First-principles data

At the r²SCAN level, orthorhombic Ba<sub>2</sub>PtSi<sub>3</sub> (Fmmm) shows an electronic DOS at the Fermi energy of 0.54 per eV per atom.
According to HSE06, monoclinic Tl<sub>2</sub>USnS<sub>4</sub> (P2/m) has a calculated band-gap energy of 1.29 eV.
At the r2SCAN+rVV10 level, monoclinic C<sub>18</sub>H<sub>4</sub>N<sub>2</sub>O<sub>4</sub> (P2<sub>1</sub>/c) shows a V/N of 11.5 Å3/atom.
According to r2SCAN+rVV10, monoclinic LaAg<sub>2</sub>Cl<sub>5</sub> (C2/c) has a zz component of the Ag electric-field-gradient tensor in its principal axis system of -3.18 ×10²¹ V/m², an EFG asymmetry parameter η at the Ag site of 0.45, a zz component of the La electric-field-gradient tensor in its principal axis system of 6.23 ×10²¹ V/m², an EFG asymmetry parameter η at the La site of 0.83, an absolute value of the nuclear quadrupole coupling constant of lanthanum of 31.0 MHz and a highest NQR transition frequency for La of 6.16 MHz.
According to r²SCAN, tetragonal CrIr<sub>4</sub>Ga<sub>3</sub> (P4/mmm) has an electronic DOS at the Fermi energy of 0.26 per eV per atom.
According to r²SCAN, Li2MoO3(TeO3) (P21/c) has a hole effective mass at 13° from the a* axis of 1.1 m₀, a valence-band hole effective mass at an angle of 13° to c of 1.9 m₀ and an effective mass of holes in the b direction of 7.0 m₀.
At the r2SCAN+rVV10 level, monoclinic Ca<sub>2</sub>I<sub>3</sub>Cl (C2/m) shows a m<sub>e</sub>*[010] of 0.49 m₀, an effective mass of electrons at an angle of 6° to the normal of the ab plane of 0.87 m₀ and a m<sub>e</sub>* (6° from [100]) of 2.0 m₀.
At the r²SCAN level, orthorhombic Li<sub>3</sub>CuTe<sub>2</sub> (Ibam) shows a zz component of the Cu electric-field-gradient tensor in its principal axis system of -0.25 ×10²¹ V/m², an EFG asymmetry parameter η at the Cu site of 0.49, an absolute value of the nuclear quadrupole coupling constant of copper of 1.32 MHz, a highest NQR transition frequency for Cu of 0.685 MHz, a zz component of the Te electric-field-gradient tensor in its principal axis system of 15.0 ×10²¹ V/m² and an EFG asymmetry parameter η at the Te site of 0.49.
According to r²SCAN, tetragonal Y<sub>2</sub>Ru<sub>2</sub>In (P4/mbm) has a volume-specific absorption cross-section σ<sub>abs</sub>/V of a small sphere in H₂O (400–700 nm) of 12 μm²/μm³ and a volume-specific absorption cross-section σ<sub>abs</sub>/V of a small sphere in H₂O (700–1350 nm) of 3.8 μm²/μm³.
According to r²SCAN, tetragonal Ba<sub>4</sub>Mg<sub>3</sub> (I4/mmm) has a formation energy per atom of 0.00 eV per atom.
At the HSE06 level, RbK2SnSb3 (Cm, No. 8) shows a calculated minimum direct band gap of 0.17 eV, a calculated E<sub>g</sub> (with SOC) of 0.11 eV and a calculated minimum direct band gap with spin-orbit coupling of 0.11 eV.
According to r²SCAN, tetragonal Cs<sub>3</sub>Pu<sub>2</sub>O<sub>7</sub> (I4/mmm) has a density of states at the Fermi level with spin-orbit coupling of 0.26 per eV per atom.